Calculated properties

sinoite (Si$_2$N$_2$O), nickel dopant on a silicon site (Ni$_\text{Si}$), charge +1, spin 5/2, about C1 symmetry, nucleus: N with 2 Si at 1.75 Å and 1 Ni at 1.85 Å, 1.85 Å from the atom with the most spin
functional: DD-PBE0 on HSE06 geometries
isotropic hyperfine parameter A$_{iso}$ of ¹⁴N: 10.9 MHz
dipolar hyperfine coupling T of ¹⁴N (A∥ = A$_{iso}$ + 2T): 5.91 MHz
¹⁴N quadrupole coupling constant e²qQ/h: 3.59 MHz
atomic spin population (Voronoi partitioning): 0.775 electrons

wurtzite AlN [P6$_3$mc, no. 186], nitrogen self-interstitial complexed with a silicon dopant on an aluminum site (N$_\text{i}$–Si$_\text{Al}$), charge -1, spin 1/2, about C1 symmetry, nucleus: N with 1 N at 1.47 Å, 1 Si at 1.71 Å and 3 Al at 2.00 to 2.22 Å, part of the defect, 1.71 Å from the atom with the most spin
functional: PBEsol on HSE06 geometries
remark: this charge is never the stable one
isotropic hyperfine parameter A$_{iso}$ of ¹⁴N: -0.06 MHz
dipolar hyperfine coupling T of ¹⁴N (A∥ = A$_{iso}$ + 2T): 0.12 MHz
¹⁴N quadrupole coupling constant e²qQ/h: 5.18 MHz
atomic spin population (Voronoi partitioning): -0.001 electrons

α-GaN, nitrogen self-interstitial complexed with a scandium dopant on a gallium site (N$_\text{i}$–Sc$_\text{Ga}$), charge 0, spin 1/2, about C1 symmetry, nucleus: N with 1 N at 1.34 Å, 1 Ga at 1.84 Å and 1 Sc at 2.01 Å, part of the defect and with the most spin
functional: DD-PBE0 on HSE06 geometries
isotropic hyperfine parameter A$_{iso}$ of ¹⁴N: 21.4 MHz
dipolar hyperfine coupling T of ¹⁴N (A∥ = A$_{iso}$ + 2T): 30.7 MHz
¹⁴N quadrupole coupling constant e²qQ/h: -4.10 MHz
atomic spin population (Voronoi partitioning): 0.594 electrons

h-BN [P63/mmc], Si on B's site next to a vacancy of N, at the measured lattice, charge -1, spin 1/2, about C2 symmetry, nucleus: N with 2 B at 1.42 to 1.43 Å and 1 Si at 1.86 Å, 1.86 Å from the atom with the most spin, mean of 2 alike
functional: DD-PBE0 on HSE06 geometries
isotropic hyperfine parameter A$_{iso}$ of ¹⁴N: 7.34 MHz
dipolar hyperfine coupling T of ¹⁴N (A∥ = A$_{iso}$ + 2T): 1.03 MHz
¹⁴N quadrupole coupling constant e²qQ/h: -0.54 MHz
atomic spin population (Voronoi partitioning): 0.023 electrons

beta-Ga2O3 [C2/m], N on O's site next to interstitial Li, charge +1, spin 1/2, on the O site with 3 Ga at a mean 1.87 Å, about C1 symmetry, nucleus: N with 3 Ga at 1.89 to 1.95 Å, part of the defect and with the most spin
functional: r2SCAN on HSE06 geometries
remark: in a test radical the isotropic part was over 25% off the all-electron value
isotropic hyperfine parameter A$_{iso}$ of ¹⁴N: 62.9 MHz
dipolar hyperfine coupling T of ¹⁴N (A∥ = A$_{iso}$ + 2T): 41.3 MHz

beta-Si$_3$N$_4$ [P6$_3$/m, no. 176], magnesium dopant on a silicon site complexed with a carbon dopant on a silicon site (Mg$_\text{Si}$–C$_\text{Si}$), charge -1, spin 1/2, about C1 symmetry, nucleus: N with 2 Si at 1.68 Å and 1 Mg at 1.97 Å, 2.59 Å from the atom with the most spin
functional: hybrid DFT (HSE06)
isotropic hyperfine parameter A$_{iso}$ of ¹⁴N: 23.6 MHz
dipolar hyperfine coupling T of ¹⁴N (A∥ = A$_{iso}$ + 2T): 13.0 MHz
¹⁴N quadrupole coupling constant e²qQ/h: -1.94 MHz
EFG asymmetry parameter η: 0.19
atomic spin population (Voronoi partitioning): 0.246 electrons
integrated s spin density inside the atomic PAW sphere: 0.011 electrons

ferroelectric orthorhombic HfO$_2$, zirconium dopant on a hafnium site complexed with a nitrogen dopant on an oxygen site (Zr$_\text{Hf}$–N$_\text{O}$), charge 0, spin 1/2, on the O site with 3 Hf at a mean 2.10 Å, about C1 symmetry, nucleus: N with 2 Hf at 2.10 to 2.18 Å and 1 Zr at 2.19 Å, part of the defect and with the most spin
functional: DD-PBE0 on HSE06 geometries
remark: the electron may be partly the host's own
isotropic hyperfine parameter A$_{iso}$ of ¹⁴N: 17.7 MHz
dipolar hyperfine coupling T of ¹⁴N (A∥ = A$_{iso}$ + 2T): 36.8 MHz
¹⁴N quadrupole coupling constant e²qQ/h: 6.06 MHz
atomic spin population (Voronoi partitioning): 0.835 electrons

HfSiO$_4$ [I4$_1$/amd, no. 141], phosphorus dopant on a silicon site complexed with a nitrogen dopant on an oxygen site (P$_\text{Si}$–N$_\text{O}$), charge -1, spin 1/2, about C1 symmetry, nucleus: N with 1 P at 1.56 Å and 2 Hf at 2.10 to 2.20 Å, part of the defect, 4.35 Å from the atom with the most spin
functional: hybrid DFT (HSE06)
remark: this charge is never the stable one
isotropic hyperfine parameter A$_{iso}$ of ¹⁴N: 0.94 MHz
dipolar hyperfine coupling T of ¹⁴N (A∥ = A$_{iso}$ + 2T): 0.08 MHz
¹⁴N quadrupole coupling constant e²qQ/h: 1.56 MHz
EFG asymmetry parameter η: 0.05
atomic spin population (Voronoi partitioning): 0.001 electrons

α-Al$_2$O$_3$ [R$\bar{3}$c, no. 167], nitrogen dopant on an oxygen site complexed with a calcium dopant on an aluminum site (N$_\text{O}$–Ca$_\text{Al}$), charge -1, spin 1/2, about C1 symmetry, nucleus: N with 3 Al at 1.86 to 1.96 Å and 1 Ca at 2.31 Å, part of the defect and with the most spin
functional: r2SCAN on HSE06 geometries
remark: in a test radical the isotropic part was over 25% off the all-electron value
isotropic hyperfine parameter A$_{iso}$ of ¹⁴N: 45.9 MHz
dipolar hyperfine coupling T of ¹⁴N (A∥ = A$_{iso}$ + 2T): 39.5 MHz

wurtzite ZnO [P63mc], Cu on Zn's site next to N on O's site, charge -1, spin 1/2, about C3v symmetry, nucleus: N with 1 Cu at 1.87 Å and 3 Zn at 1.92 Å, part of the defect, 1.87 Å from the atom with the most spin
functional: r2SCAN on HSE06 geometries
remark: in a test radical the isotropic part was over 25% off the all-electron value
isotropic hyperfine parameter A$_{iso}$ of ¹⁴N: 24.8 MHz
dipolar hyperfine coupling T of ¹⁴N (A∥ = A$_{iso}$ + 2T): 11.2 MHz